Computed values

formula, space group, system, method, remark, result
zirconium diboride, #191, "cleavage along the (11-20) plane, AlB2-type phase, step-like cut, periodic cell of 5.49 × 7.10 Å²", r2SCAN meta-GGA, not checked against measurements, ideal work of separation to form two relaxed surfaces in the most favorable configuration found with r2SCAN 6.64 J/m2
CuAu, P4/mmm, "cleavage on the (001) plane, L10 structure, cut between atomic planes 1.79 Å apart, with Cu outermost on one side and Au on the other", r²SCAN+rVV10 on r²SCAN geometries, not checked against measurements, "relaxed work of separation W_sep in the 1×1 surface cell (both surfaces combined) 3.44 J/m2; unrelaxed work of separation (both surfaces combined) 3.49 J/m2; ideal cleavage strength (rigid separation, estimated at the opening where the r2SCAN stress peaks) 20.9 GPa"
molybdenum, #229, "(100) cleavage with Y replacing Mo atoms at the fracture plane, 2.52 Y atoms/nm² (1 per 4 primitive surface cells), charge-neutral supercell, cleaved between atomic layers 1.58 Å apart", r²SCAN+rVV10 on r²SCAN geometries, not checked against measurements; r2SCAN probably overstates the clean faces' magnetism, relaxed work of separation W_sep (both surfaces combined) 6.05 J/m2
gallium arsenide, #216, "cleavage along the (111) plane, separated into stepped faces in a 8.02 Å by 8.02 Å, 60° simulation cell", PBEsol on rescaled r²SCAN geometries, not checked against measurements; may depend on the slab's thickness, ideal work of separation to form two relaxed surfaces in the most favorable configuration found with r2SCAN 1.655 J/m2